crystal & case & method & remark & l = 0 component of the spin population in the atom's PAW augmentation sphere [electrons] & p spin population ρp inside the atom's PAW sphere [electrons] & d-orbital spin population in the atom's PAW sphere [electrons] \\
\hline
InGaZnO4 (amorphous, low density, 5.53 g/cm³) & Ga atom (neighbours O at 1.84, 1.85 and 1.86 Å; H at 1.62 Å; nearest metal Zn at 2.97 Å; 1.62 Å from the defect) at an O vacancy holding one H (charge 0; as H on metal; the missing O was bonded to 2 In and 1 Ga; nearest metals In at 1.9 Å, Ga at 2.0 Å, In at 2.2 Å, Zn at 3.9 Å and Zn at 3.9 Å) & HSE06 on r2SCAN geometries & a learned potential made the glass; this form is never the stable one in HSE06 & 0.009 & 0.023 & 0.003 \\